When gaseous TeEtF (name: ethylfluorotellurium) is calculated with r²SCAN-D4//ωB97X-D3(BJ) (remark: not checked against measurements), the vertical IP is 8.23 eV, the IE_ad is 8.18 eV, the vertical electron affinity (VEA) is 0.36 eV, the adiabatic electron affinity (EA_a) is 1.10 eV and the anion VDE is 1.93 eV.

When an O atom (bonded to 3 In at 2.06 to 2.10 Å) in amorphous InGaZnO4 of low density (4.75 g/cm³) (defect-free, quenched sample 1) is calculated with LAK on r²SCAN geometries (remark: such values missed their lab check; a learned potential made the glass), the ¹⁷O quadrupolar coupling constant C_Q is 3.52 MHz.

We ran r²SCAN+rVV10//rev-vdW-DF2 on Zn(Me-amd) adsorbed on Co(0001) (Me-amd: N,N'-dimethylacetamidinate) (remark: the same calculation in rev-vdW-DF2 missed its lab check; some starts fell apart, so it may be short-lived) and found that its formation energy relative to Zn(s), CH4(g), NH3(g) and H2(g) is 3.78 eV.

When oxygen vacancy in amorphous In–Ga–Zn–O (In:Ga:Zn = 3:1:1) (mean over samples) is calculated with HISS + transition-state theory with r²SCAN prefactors (remark: a learned potential made the glass; not checked against measurements), the log10 D (cm²/s) at 100 °C, EF at the CBM, with trapping in charge state 0 is -22.0, the log10 D (cm²/s) at 200 °C, EF at the CBM, with trapping in charge state 0 is -17.5, the log10 D (cm²/s) at 300 °C, EF at the CBM, with trapping in charge state 0 is -14.6 and the log10 D (cm²/s) at 400 °C, EF at the CBM, with trapping in charge state 0 is -12.6.